Simulation summary

GGA-PBEsol predicts that orthorhombic FeHfSb₂Sc₅ in Amm2 has a mean distance from Hf to its 2 nearest neighbours of 2.857 Å.

GGA-PBEsol gives ScHfZr2N in Cmc21 a mean distance from Hf to its 2 nearest neighbours of 2.156 Å.